DFT results

Q: What does DFT-r2SCAN give for Pt2CoNiGa3Al3 (space group Pm)?
A: The density of states within about 0.4 eV of the Fermi energy is 0.327 states/eV per atom.

Q: What does PBEsol0 give for Pb₃GeTeSe₃ (space group Cm, No. 8) (remark: doubtful: it includes the strain energy of another functional's geometry)?
A: The ΔH_mix relative to Ge₄TeSe₃ (R3m) and Pb₄TeSe₃ (R3m) is -17.16 meV/atom.

Task: estimate the r²SCAN+rVV10 result for neutral antisite Zn on the Cd sublattice in CdZnSSe (space group Pmm2, No. 25) (biaxially strained by +0.75% in the (100) plane (tetragonal {100}), cell of 32 atoms, relative to the elemental phases).
Answer: defect formation energy -0.22 eV

Task: estimate the PET-MAD-S 1.6 (machine-learned potential) result for NbSSe (space group R3m, No. 160) (remark: doubtful: it includes the strain energy of another functional's geometry).
Answer: enthalpy of formation -1.09 eV/atom

Task: estimate the DFT-r2SCAN result for substitutional Cr on the W site in WMo₂ (space group P3̄m1, No. 164) (11.1% Cr-doped).
Answer: density of states within about 0.4 eV of the Fermi energy 0.577 states/eV per atom

Measurements on TiO2 (anatase, I41/amd) find a smallest direct gap of 3.5 eV.
Q: What does HSEsol give for TiO₂ (space group P6₂22, No. 180)?
A: The computed smallest valence-to-conduction band gap at the same k-point is 5.097 eV.

Task: estimate the DFT-PBEsol result for a (110) slab of CoNiSi₂ (space group Pmm2, No. 25) (6.5 Å thick film).
Answer: computed energy gap 0.00 eV

Task: estimate the MS2 result for zinc-blende SnC.
Answer: computed largest energy gap near the Fermi level 0.779 eV and computed E_gap (HOMO-LUMO) 0.779 eV

Task: estimate the DFT-r2SCAN result for substitutional Sn on the Al site in SrAl₂Si₂ (space group P3̄m1, No. 164) (sublattice concentration 1/12).
Answer: unit-cell edge length a 4.223 Å, unit-cell edge length c 7.410 Å, doped-site bond distance d_avg, averaged over the 4 nearest neighbours 2.647 Å and atomic volume change ΔΩ/Ω0 1.250 %

Task: estimate the DFT-PBEsol result for a (100) slab of LuCrO₃ (space group Pnma, No. 62) (11.0 Å thick film) (remark: not the ground state).
Answer: net spin moment 0.60 μB per atom

Q: What does DFT (LDA) give for the (11-20) surface of AgGaSbCl (space group R3m) (6.5 Å film)?
A: The electron affinity (EA) is 4.48 eV.

Task: estimate the PW91 result for a (010) slab of ZrWSi (space group Ima2, No. 46) (12.5 Å thick film) (remark: doubtful: it includes the strain energy of another functional's geometry).
Answer: γ_surf 2.75 J m⁻²